DFT results

Q: What does HSE06 on r2SCAN geometries give for an O atom (bonded to 3 Ga; 3.02 Å from the defect) at an O vacancy (charge 0; the missing O was bonded to 1 Ga and 2 Zn; nearest metals Ga at 1.5 Å, Zn at 1.7 Å, Zn at 1.9 Å, Ga at 2.7 Å and Ga at 2.7 Å) in amorphous InGaZnO₄ cooled from the melt at 270 K/ps (remark: such values missed their lab check; a learned potential made the glass; includes a lasting rearrangement of the glass)?
A: The ¹⁷O quadrupolar coupling constant C_Q is -3.69 MHz.